Simulation summary

With DFT-r2SCAN, we obtain for tetragonal CCo2FeIn (P4/mmm, #123) an unscreened Drude plasma energy of 3.55 eV, a lowest plasmon frequency of 15.51 eV, a solar absorptivity of the opaque material of 50 %, a light transmittance τv of a 10 nm layer of 28 %, a hyperbolic bandwidth of 0.00 eV and a ⟨ε2^inter⟩ (800–2500 nm) of 24. With r2SCAN+rVV10, we obtain for monoclinic La2NpRb3S6 (C2/m, #12) a volume of 29.8 Å^3/atom. Calculations on Sc6NiPt5 (Cmmm) with DFT-r2SCAN yield a theoretical energy band gap of 0.00 eV. Calculations on monoclinic Au2Cu5 (C2/m, #12) with DFT-r2SCAN yield a theoretical band gap in the presence of spin-orbit coupling of 0.00 eV. With r2SCAN+rVV10, we obtain for triclinic C12H10N2S2Sn (P-1, #2) an average QTAIM charge of N of -1.51 e, an average QTAIM charge of H of 0.05 e, an average QTAIM charge of Sn of 1.81 e, an average QTAIM charge of C of -0.10 e and an average QTAIM charge of S of 0.95 e. Calculations on V5Ru6Rh (Immm) with DFT-r2SCAN yield a density of electronic states at εF of 0.81 per eV per atom. With DFT-r2SCAN, we obtain for tetragonal La2Pd4ScSi3 (P-4m2, #115) a plasma energy ħω_p of 3.42 eV, a r.m.s. Fermi speed of 3.26 ×10⁵ m/s, a λ × ρ0 of 16.7 ×10⁻¹⁶ Ω m², a minimum unscreened plasma frequency of 2.45 eV, a maximum plasma energy ħω_p of 3.81 eV and an electrical resistivity times electron mean free path (ρ·λ) for transport along the best axis of 13.4 ×10⁻¹⁶ Ω m². With DFT-r2SCAN, we obtain for orthorhombic Al2GaRhSc3Si2 (Amm2, #38) an unscreened Drude plasma energy of 2.83 eV, a lowest plasmon frequency of 16.10 eV, a solar absorptivity of the opaque material of 50 %, a light transmittance τv of a 10 nm layer of 23 %, a hyperbolic bandwidth of 0.00 eV and a ⟨ε2^inter⟩ (800–2500 nm) of 19.